| Compound | Symmetry | Theory | Remark | Alloy formation enthalpy from the R3m parent compounds Mo3PtS4Te4 and Mo3PtSe4Te4 [meV per atom] |
|---|---|---|---|---|
| Mo3PtSe2S2Te4 | Cm | HSE | doubtful: it includes the strain energy of another functional's geometry | 6.068 |